crystal & case & functional & length of the new Mo-P bond in the product [Å] & length of the new Cl-In bond in the product [Å] \\
\hline
clean InP(110) & reaction MoO2Cl2 → MoO2Cl* + Cl* (dissociative adsorption), 1.47 nm² cell & r²SCAN+rVV10 & 2.35 & 2.38 \\